| Formula | Space group | System | Functional | Remark | Result | expt. |
|---|---|---|---|---|---|---|
| Cs3As | Fm-3m | at 2 GPa | r2SCAN+D3(BJ)-ATM | without LO-TO splitting | highest zone-center phonon frequency 101 cm-1 | - |
| B2 RuAl | Pm-3m | +1% uniaxial strain along [111] | DFT-PBE | - | density of states within about 0.2 eV of the Fermi level 0.818 states/eV per atom; mean Fermi velocity 5.410 10⁵ m/s; energy relative to the unstrained cell 1.233 meV/atom; uniaxial stress, positive in tension 2.982 GPa | - |
| rocksalt magnesium selenide | Fm-3m | (111) plane strained biaxially by +1.2% | DFT-PBEsol | - | lattice constant a 5.478 Å; density 4.173 g/cm³; mean distance to the nearest neighbour 2.739 Å; shortest distance from Se to its first shell of neighbours 2.739 Å; longest distance from Se to its first shell of neighbours 2.739 Å; strain normal to the (111) plane -0.715 % | unstrained MgSe (NaCl type, Fm-3m): a = 5.451 Å; unstrained MgSe (rock salt, Fm-3m): density = 4.21 g/cm³ |
| rhombohedral ordered AlP0.2As0.8 | R3m | (0001) plane strained biaxially by +1% | RPBE | - | hole mass (harmonic mean over directions) 0.267 m_e | - |
| TaSiC2 | P3m1 | P3m1 order with 38% unlike pairs | DFT-PBE | - | formation energy 0.03 eV/atom | - |
| orthorhombic sodium trisulfide | Cmc21 | - | DFT-PBEsol | - | formation energy -0.69 eV/atom | Na2S3 (phase not stated): formation enthalpy = -103.4 kcal/mol (298 K) |
| InGaP2 | P3m1 | at 6 GPa | vdW-DF2 | - | volume 23.5 Å³/atom | - |
| cubic perovskite cesium cadmium fluoride | - | under uniaxial strain of +3.6% in the [001] direction, other dimensions fixed | PBE+D3 | - | energy relative to the unstrained cell 6.690 meV/atom; uniaxial stress, positive in tension 3.024 GPa | - |